Calculated properties

compound, space group, functional, remark, maximum zone-center phonon frequency (no LO-TO splitting) [cm^-1]
InZr₃, I4/mmm, HSE06, without LO-TO splitting, 211